DFT results

formula  symmetry  system  method  average volume per atom [Å³/atom]
La2OS2  P4/nmm  -  r²SCAN+D3(BJ)  24.0
Ag2CuSbTe4  I-42m  -  PBEsol  30.3
TiNbMoP3  R3  -  PET-MAD-S 1.6 (machine-learned potential)  15.1
LiCdP  R-3m  -  r2SCAN  19.1
AlAsIn3P3  R3m  -  PBEsol  24.7
KMgBi intermetallic  P4/nmm  at 4 GPa  HSE06  29.5
titanium indium aluminum carbide (Ti2InAlC)  P4/mmm  -  PET-OMAD-S (machine-learned potential)  14.5
magnesium calcium sulfide (MgCa2S3)  Immm  -  HSE06  21.3